Simulation summary

compound	symmetry	method	result
Ta$_4$NbS$_8$	P6$_3$/mmc	r2SCAN meta-GGA	magnetization 0.073 T; Fermi-level spin polarization 20 %
ErNiB$_4$	Pbam	r2SCAN meta-GGA	Er 5d electron count per atom (filled states) 2.1; barycentre of the filled part of the Er 5d band referenced to the Fermi energy -4.52 eV; Ni 3d electron count per atom (filled states) 8.6; barycentre of the filled part of the Ni 3d band referenced to the Fermi energy -2.87 eV; B 2p electron count per atom (filled states) 2.5; barycentre of the filled part of the B 2p band referenced to the Fermi energy -4.74 eV
La$_3$CoC$_4$	C2/m	r2SCAN meta-GGA	plasma frequency ω$_p$ 2.03 eV; Fermi-surface rms average of v$_F$ 3.93 ×10⁵ m/s; figure of merit ρ$_{0λ}$ 50.5 ×10⁻¹⁶ Ω m²; lowest plasma frequency ω$_p$ 1.49 eV; highest plasma frequency ω$_p$ in any direction 2.66 eV; ρλ product along the best axis 30.9 ×10⁻¹⁶ Ω m²
C12H14O2	P-1	r2SCAN+rVV10	average electron effective mass 3.90 m_0
AgS$_2$O$_6$F$_2$	P$\bar{1}$	r2SCAN+rVV10	net spin moment 0.00 Bohr magnetons per atom
KHPO$_3$F	P2$_1$	r2SCAN shifted to the HSE06 gap	direct optical absorption onset E$_{onset}$ at 1 μm⁻¹ 8.04 eV; calculated absorption onset energy minus bandgap 0.86 eV; direct optical absorption onset E$_{onset}$ at 10 μm⁻¹ 9.31 eV; α$_{direct}$ at λ = 589 nm 0.00 per μm; maximum theoretical PV efficiency for a 0.5-micrometer-thick absorber (direct absorption only) 0.0 %
Tl2SnClF5	I4mm	HSE06 hybrid DFT	calculated VBM–CBM gap 4.92 eV
C$_{14}$H$_{21}$NO$_4$	P$\bar{1}$	r2SCAN+rVV10	elastic tensor component C$_{45}$ 2.5 GPa; elastic tensor component C$_{46}$ 1.4 GPa; elastic tensor component C$_{56}$ 0.3 GPa
cubic Laves phase NbBe$_2$	-	r2SCAN meta-GGA	lightness in the CIE L*a*b* color space 78; color coordinate a* 0.00; colour coordinate b* -5; metric chroma C*$_{ab}$ 5
KFe$_2$PdBr$_8$	Cm	HSE06 hybrid DFT	maximum absolute local magnetic moment on Fe (atomic-sphere integration) 3.88 Bohr magnetons; maximum absolute local magnetic moment on Pd (atomic-sphere integration) 1.08 Bohr magnetons; maximum absolute local magnetic moment on Br (atomic-sphere integration) 0.14 Bohr magnetons
Fr$_3$Hg$_2$Cl$_2$F$_5$	I4/mmm	HSE06 hybrid DFT	calculated VBM–CBM gap 2.94 eV
C$_{13}$H$_{18}$O$_6$	C2	HSE06 hybrid DFT	calculated minimum direct band gap 4.67 eV; calculated E$_{gap}$ with SO coupling 4.66 eV
Nb$_{13}$Ru$_3$	Amm2	r2SCAN meta-GGA	plasma frequency ω$_p$ 5.66 eV; Fermi-surface rms average of v$_F$ 5.83 ×10⁵ m/s; figure of merit ρ$_{0λ}$ 9.72 ×10⁻¹⁶ Ω m²; lowest plasma frequency ω$_p$ 5.56 eV; highest plasma frequency ω$_p$ in any direction 5.84 eV; ρλ product along the best axis 9.22 ×10⁻¹⁶ Ω m²
Ca$_2$Pd$_3$AuGa$_4$	P$\bar{4}$m2	r2SCAN meta-GGA	calculated E$_{gap}$ with SO coupling 0.00 eV
Nb$_2$MoCo	P4/mmm	r2SCAN meta-GGA	volume 15.7 A^3/atom
Na2GaPaS5	Cmc21	r2SCAN+rVV10	ΔE$_f$ -1.39 eV per atom